DFT results

At the DFT-r2SCAN level, the (001) surface plane of AgInGeSe2S2 [C2, monoclinic] shows a γ_surf of 0.41 J/m².
According to DFT-r2SCAN, Sr6CuNi4O15 [C2, monoclinic] has a bulk modulus B of 113 GPa.
At the DFT-r2SCAN level, Hf12O23 [P1, triclinic] shows a formation enthalpy of -3.70 eV/atom.
At the DFT-r2SCAN level, the (110) surface plane of inverse spinel NiFe2O4 [Imma, orthorhombic] shows a γ_surf of 1.45 J/m².